Calculations on the reaction O-H* + MoO2(acac)2 → O-MoO2(acac)* + Hacac (MoO2(acac)2 = bis(acetylacetonato)dioxomolybdenum) on amorphous MoO$_3$ with 4.1 × 10¹⁴ OH/cm² (model of Mo native oxide) (1.46 nm² cell) with rev-vdW-DF2//r2SCAN+rVV10 (remark: r2SCAN+rVV10 missed its lab check on barriers; from a constrained structure, not a true saddle; one patch of a glass that a learned potential made) yield an activation barrier (from the adsorbed state) of 1.58 eV and a transition-state energy (relative to the separated reactants) of 0.03 eV.

Calculations on the reaction O-H* + Si2Cl6 → O-Si(SiCl3)Cl2* + HCl (first ligand exchange; SiCl3 = trichlorosilyl) on α-cristobalite SiO$_2$(101) surface with a single-silanol density of 4.9 nm⁻² (1.63 nm² cell) with HSE06-D3(BJ)//r2SCAN+rVV10 (remark: r2SCAN+rVV10 missed its lab check on barriers) yield an activation barrier (from the adsorbed state) of 0.72 eV, a transition-state energy (relative to the separated reactants) of 0.04 eV, a reverse barrier (from the adsorbed products) of 0.90 eV and an overall barrier (largest rise from any state to a later one, desorption included) of 0.72 eV.

With RPBE//r2SCAN+rVV10, we obtain for the etch step F2(g) → F (on a further Si and a further Si) + F (on a further Si), with the surface's Si-Si parted (the first reaction of F2 near the C-Si back bond of (*Si)CF3; once the site has reacted with 2 F2; C in place of the reacting Si atom) on F-terminated Si(100)-(2×1) (one F per dimer atom) (1.18 nm² cell) (remark: r2SCAN+rVV10 missed its lab check on barriers; another bond may react more easily; the saddle may be that of another motion) an activation barrier (from the adsorbed state) of 0.21 eV, a transition-state energy (relative to the separated reactants) of 0.35 eV, a reverse barrier of 5.03 eV and an overall barrier (largest rise from any state to a later one) of 0.35 eV.

Calculations on the reaction Ge (second layer) + Si (top layer) → Ge (top layer) + Si (second layer) (direct exchange between the top two layers; the two bonded atoms swap places directly, with no adatom or vacancy to help) on clean Si(001)-2×1 (2.36 nm² cell) with HSE06-D3(BJ)//r2SCAN+rVV10 (remark: not checked against measurements; a bare dimer is flat rather than buckled in some state) yield an activation barrier of 1.71 eV and a reverse barrier of 1.79 eV.

With rev-vdW-DF2//r2SCAN+rVV10, we obtain for the reaction [C2H3O2]* + Mo(C6H6)2 → [C2H3O2]Mo(C6H6)* + C6H6 at a full inhibitor layer of acetic acid (bound by AcOH + NH2* → C2H3O2* + NH3; 4.3 per nm²), less one molecule per cell, on a-Si$_3$N$_4$ with an areal density of 4.3 per nm² for NH$_2$ and 4.3 per nm² for NH (1.16 nm² cell) (remark: not checked against measurements; from a constrained structure, not a true saddle; its edge-sharing tetrahedra may be unusually reactive; one patch of a glass that a learned potential made; the slab has a lower form; the true top may be higher) an activation barrier (from the adsorbed state) of 0.71 eV.

Calculations on the reaction triazole → C2H2N3* + H* (by C-H scission; triazole = 1,2,4-triazole) on pristine Ru(0001) (1.01 nm² cell) with RPBE//r2SCAN+rVV10 (remark: r2SCAN+rVV10 missed its lab check on barriers) yield an activation barrier (from the adsorbed state) of -0.18 eV and a transition-state energy (relative to the separated reactants) of -0.01 eV.

With ωB97M-V//r2SCAN+rVV10, we obtain for the reaction Cl* + H* → HCl(g) (recombinative desorption) at two neighbouring atoms of a step's edge (Si-Cl and Si-H) on otherwise H-terminated 4H-SiC(000$\bar{1}$) with bilayer steps (2.62 nm² cell) (remark: r2SCAN+rVV10 missed its lab check on barriers; a spin crossing wasn't calculated; no saddle was found) an activation barrier of 4.63 eV.

Calculations on the ligand transfer F* + SiHCl(CH3)2 → Cl* + SiHF(CH3)2, which hands Cl to a top Al atom (originally bonded to 4 F and 2 O) on amorphous-state AlOF (1.39 nm² cell) with RPBE//r2SCAN+rVV10 (remark: r2SCAN+rVV10 missed its lab check on barriers; one site of one small amorphous model; the starting site has a lower form) yield an activation barrier (from the adsorbed state) of 1.58 eV, a transition-state energy (relative to the separated reactants) of 1.55 eV, a reverse barrier (from the adsorbed products) of 1.73 eV and an overall barrier (largest rise from any state to a later one, desorption included) of 1.58 eV.